At the LDA level, PtTe2 (I4/mmm) shows a density of states within about 0.2 eV of the Fermi level of 0.700 states/eV per atom.